First-principles data

formula; symmetry; system; theory; remark; result
H4 Mn1 Na1; Cmmm, no. 65; -; GGA-PBEsol; -; "density of electronic states g(E) within roughly 0.2 eV on either side of the Fermi level 0.201 states/eV per atom; spin polarization P close to the Fermi level -68.35 %; maximum site-projected spin moment 2.732 μ_B"
β-lithium aluminide; -; (110) surface, 6.7 Å thick film; r²SCAN; -; density of electronic states g(E) within roughly 0.2 eV on either side of the Fermi level 0.239 states/eV per atom
indium antimonide (InSb); -; thin (110)-oriented layer, thickness of about 12 Å, with substitution of the outermost Sb by N; GGA-PBE; doubtful; density of electronic states g(E) within roughly 0.2 eV on either side of the Fermi level 0.417 states/eV per atom
Zr2CN; R-3m; (11-20) surface, 8.2 Å film; GGA-PBE; -; density of electronic states g(E) within roughly 0.2 eV on either side of the Fermi level 0.261 states/eV per atom
C2 Cr1 Ti1; R3̄m, no. 166; -; GGA-PBEsol; -; "density of electronic states g(E) within roughly 0.2 eV on either side of the Fermi level 0.480 states/eV per atom; average vF 2.865 10⁵ m/s"
platinum digermanide (PtGe₂); Pnnm, no. 58; (010) surface, 9.3 Å thick film; optB86b-vdW; -; density of electronic states g(E) within roughly 0.2 eV on either side of the Fermi level 0.612 states/eV per atom
Co1 Ge1 Ni1 Si1; P2₁, no. 4; (100) surface, 13.5 Å thick film; GGA-PBEsol; -; density of electronic states g(E) within roughly 0.2 eV on either side of the Fermi level 0.526 states/eV per atom
hcp aluminum; -; (101̄0) surface, 12.3 Å thick film; r²SCAN; doubtful; density of electronic states g(E) within roughly 0.2 eV on either side of the Fermi level 0.404 states/eV per atom
Pd1 Pt1 Te2; R3m, no. 160; (112̄0) surface, 8.0 Å thick film; LDA; -; density of electronic states g(E) within roughly 0.2 eV on either side of the Fermi level 0.701 states/eV per atom
Ge1 Sn1; R3̄m, no. 166; -; BLYP; -; "density of electronic states g(E) within roughly 0.2 eV on either side of the Fermi level 0.161 states/eV per atom; average vF 5.158 10⁵ m/s"
Al3 Ni1 Pd1; P3m1, no. 156; -; GGA-PBE; -; density of electronic states g(E) within roughly 0.2 eV on either side of the Fermi level 0.244 states/eV per atom
Cd1 Pb1 Pt1; F4̄3m, no. 216; (110) surface, 11.5 Å thick film; GGA-PBE; -; density of electronic states g(E) within roughly 0.2 eV on either side of the Fermi level 0.505 states/eV per atom
body-centered cubic molybdenum; -; (111) surface, 4.6 Å thick film; LDA; doubtful; density of electronic states g(E) within roughly 0.2 eV on either side of the Fermi level 0.651 states/eV per atom
TaSi3C2Ge2; P3m1; (11-20) surface, 8.4 Å film; r²SCAN; -; density of electronic states g(E) within roughly 0.2 eV on either side of the Fermi level 0.272 states/eV per atom
Au1 S2 Sb1; P4mm, no. 99; -; LDA; -; "density of electronic states g(E) within roughly 0.2 eV on either side of the Fermi level 0.231 states/eV per atom; average vF 10.48 10⁵ m/s"
Ba1 Ge3; P6₃/mmc, no. 194; -; GGA-PBEsol; doubtful; density of electronic states g(E) within roughly 0.2 eV on either side of the Fermi level 0.286 states/eV per atom
face-centered cubic lithium metal; -; (001) surface, 15.1 Å thick film; WC; -; density of electronic states g(E) within roughly 0.2 eV on either side of the Fermi level 0.511 states/eV per atom
hcp Cd; P63/mmc; (10-10) surface, 15.2 Å film; GGA-PBEsol; doubtful; density of electronic states g(E) within roughly 0.2 eV on either side of the Fermi level 0.342 states/eV per atom
palladium (Pd); -; thin (001)-oriented layer, thickness of about 10 Å, with substitution of the outermost Pd by Cu; GGA-PBEsol; -; density of electronic states g(E) within roughly 0.2 eV on either side of the Fermi level 1.175 states/eV per atom
Ag1 Co1; P6̄m2, no. 187; -; LDA; -; "density of electronic states g(E) within roughly 0.2 eV on either side of the Fermi level 1.339 states/eV per atom; average vF 2.586 10⁵ m/s; spin polarization P close to the Fermi level -76.32 %; Hill-averaged shear modulus GH 56.77 GPa; modulus of elasticity (Hill average) 153.9 GPa; C11 279.1 GPa"
Co3 Ir1 Ru1; I4mm, no. 107; (110) surface, 7.4 Å thick film; GGA-PBEsol; -; "density of electronic states g(E) within roughly 0.2 eV on either side of the Fermi level 1.418 states/eV per atom; spin polarization P close to the Fermi level -27.05 %; maximum site-projected spin moment 1.750 μ_B"
Ge3 Ir1 La1; I4mm, no. 107; (100) surface, 8.8 Å thick film; GGA-PBEsol; doubtful; density of electronic states g(E) within roughly 0.2 eV on either side of the Fermi level 0.449 states/eV per atom
C1 Nb1 Ti1; P3m1, no. 156; (112̄0) surface, 7.6 Å thick film; r²SCAN; -; density of electronic states g(E) within roughly 0.2 eV on either side of the Fermi level 0.718 states/eV per atom
4H-Ag; P63/mmc; (0001) surface, 11.7 Å film; GGA-PBEsol; -; density of electronic states g(E) within roughly 0.2 eV on either side of the Fermi level 0.288 states/eV per atom
Fe6 Mn1; C2/m, no. 12; (100) surface, 8.7 Å thick film; GGA-PBEsol; -; "density of electronic states g(E) within roughly 0.2 eV on either side of the Fermi level 1.138 states/eV per atom; spin polarization P close to the Fermi level 14.19 %; maximum site-projected spin moment 2.708 μ_B"
Mo1 Re1 S8 W2; Pm, no. 6; freestanding sheet, 1-layer; r2SCAN+D3(BJ); -; density of electronic states g(E) within roughly 0.2 eV on either side of the Fermi level 0.307 states/eV per atom
tetragonal tungsten disilicide; -; (001) surface, 3.9 Å thick film; LDA; -; density of electronic states g(E) within roughly 0.2 eV on either side of the Fermi level 1.142 states/eV per atom
C2 Nb1 Ta1; P6̄m2, no. 187; -; PBEsol+SOC; -; "density of electronic states g(E) within roughly 0.2 eV on either side of the Fermi level 0.435 states/eV per atom; average vF 6.039 10⁵ m/s"
WC-type molybdenum mononitride; -; (112̄0) surface, 4.3 Å thick film; LDA; -; density of electronic states g(E) within roughly 0.2 eV on either side of the Fermi level 0.752 states/eV per atom
Fe1 Mn1 Ni2; I4̄m2, no. 119; (100) surface, 5.3 Å thick film; GGA-PBE; -; "density of electronic states g(E) within roughly 0.2 eV on either side of the Fermi level 1.001 states/eV per atom; spin polarization P close to the Fermi level -44.98 %; maximum site-projected spin moment 3.803 μ_B"
YB4; P4/mbm; (100) surface, 3.5 Å film; LDA; -; density of electronic states g(E) within roughly 0.2 eV on either side of the Fermi level 0.359 states/eV per atom
Cu1 Ta1 Zr1; I4mm, no. 107; (100) surface, 8.6 Å thick film; GGA-PBE; -; density of electronic states g(E) within roughly 0.2 eV on either side of the Fermi level 1.008 states/eV per atom